With ωB97M-V//ωB97X-D3(BJ), we obtain for the gas-phase ion-pair formation e⁻ + AsF → As⁺ + F⁻ + e⁻ (remark: not checked against measurements; an atom's spin-orbit lowering may be too small) a thermochemical threshold energy at 0 K of 10.51 eV.
With PBE0-D3(BJ)//ωB97X-D3(BJ), we obtain for the gas-phase dissociative ionization e⁻ + StBu → (CH3)2CS⁺ + CH3 + 2 e⁻ (parent molecule: tert-butanethiyl radical) (remark: not checked against measurements) a thermochemical threshold energy at 0 K of 9.76 eV.